| compound | space group | system | theory | result |
|---|---|---|---|---|
| TmRh2Ge2 | I4/mmm | - | r²SCAN | bulk modulus K 152 GPa |
| MgFeIr2 | Fm-3m | (110) facet, slab: large | r²SCAN | N adsorption energy (r2SCAN) -0.84 eV; O adsorption energy (r2SCAN) -0.43 eV; E_ads(N) − E_ads(O) (r2SCAN) -0.41 eV |
| Ga2Ge2O7 | P21/c | - | r²SCANh | calculated direct band gap 4.38 eV; ρ 5.06 g/cm^3; energy relative to competing phases 54 meV per atom |
| Ti9Ta3Sn3C8As3 | Pm | - | GGA-PBEsol | ρ 7.67 g/cm^3; energy relative to competing phases 43 meV per atom; D(EF) 0.46 per eV per atom |
| monoclinic Nb6C5 | C2/m | - | r²SCAN | ρ 7.62 g/cm^3; energy relative to competing phases -66 meV per atom; atomisation energy per atom 7.66 eV atom⁻¹; D(EF) 0.36 per eV per atom |
| Ca9Cd2CoZr12O36 | P1 | (0001) facet, on: cation | r²SCAN | adsorption energy of H2O at a cation site -1.02 eV; adsorption energy of NH3 at a cation site -1.04 eV; adsorption energy difference (H2O minus NH3) at a metal or metalloid cation site 0.02 eV |
| HfIrAs | Pnma | - | r²SCAN | bulk modulus K 212 GPa |
| HfGeO4 | I41/a | - | r²SCAN | shear elastic modulus 104 GPa; Young's modulus of elasticity 273 GPa |
| Cu2SiS3 | Imm2 | (100) facet | r²SCAN | surface energy 0.30 J/m^2 |
| NaSrPd4Si4 | P4mm | - | r²SCAN | bulk modulus K 100 GPa |
| SrO2 | Immm | - | r²SCAN | elongation of the Wulff polyhedron 1.53; Wulff shape flatness 1.04; area-averaged γ of the equilibrium crystal shape (ECS) 0.54 J/m^2; energy of formation of a 5 nm nanocrystal -1.997 eV atom⁻¹ |
| enargite-type Cu3PS4 | - | - | HSE | calculated bandgap energy 2.25 eV |
| Ba8O(O2)7 | P4/nmm | - | DD-RSH-CAM with spin-orbit coupling | calculated DD-RSH-CAM minimum direct gap minus fundamental gap 0.34 eV |
| Ni8CrNb15O48 | P1 | element: Cr | a learned potential, harmonic, on a structure that the potential relaxed and DFT didn't | frequency of the softest zone-centre optic mode with a machine-learning interatomic potential (negative when imaginary) 78 cm^-1; highest zone-centre mode wavenumber from an ML force field neglecting LO/TO splitting 887 cm^-1; phonon ω_min over cell-doubling q (ML potential, < 0 if imaginary) -48 cm^-1; largest imaginary phonon frequency from a machine-learning potential (given as negative, 0 if none) -48 cm^-1; phonon ω_max (MLIP) 890 cm^-1 |
| YBi7S12 | P21/m | - | r²SCAN+rVV10 | formation energy from the elements -0.69 eV atom⁻¹ |
| ZrMnFe | Imma | (110) surface | r²SCAN | work function Φ 3.67 eV |